Cu4Ni2Sn3Sb3 (space group R32) by TPSS (remark: doubtful: it includes the strain energy of another functional's geometry) → excess enthalpy over a mechanical mixture of P-6m2 Ni<sub>2</sub>SnSb and P-6m2 Cu<sub>2</sub>SnSb 5.073 meV/atom